Compound & Symmetry & Case & Theory & Remark & Result \\
\hline
CaAg2 & Imma & (100) top surface, current in that plane and perpendicular to [010], single crystal with fully diffuse surfaces & r²SCAN + a Boltzmann size-effect model & not checked against measurements; its bulk resistivity comes from a calculation that missed its lab check & square-wire resistivity at 295 K (5 nm wide) 37.7 μΩ cm; square-wire resistivity at 295 K (10 nm wide) 23.1 μΩ cm; square-wire resistivity at 295 K (20 nm wide) 15.5 μΩ cm \\
molybdenum monoboride & I4₁/amd & orientation-averaged, single crystal, diffuse surface scattering (p = 0) & r²SCAN + SOC + a Boltzmann size-effect model & not checked against measurements; its bulk resistivity comes from a calculation that missed its lab check & square-wire resistivity at 295 K (5 nm wide) 35.3 μΩ cm; square-wire resistivity at 295 K (10 nm wide) 24.3 μΩ cm; square-wire resistivity at 295 K (20 nm wide) 18.8 μΩ cm; square-wire resistivity at 295 K (50 nm wide) 15.7 μΩ cm \\